Calculated properties

Ag₃BiSe₄ (P4̄3m)
functional: DFT-PBEsol
remark: without LO-TO splitting
highest zone-center phonon frequency: 174 cm⁻¹

MnNi6 (R-3m)
functional: MACE-MPA-0 (machine-learned potential)
elastic constant C44: 73.61 GPa
Poisson's ratio (Hill average): 0.302
longitudinal speed of sound in a polycrystal: 5.789 km/s
transverse speed of sound in a polycrystal: 3.083 km/s
elastic Debye temperature: 460.4 K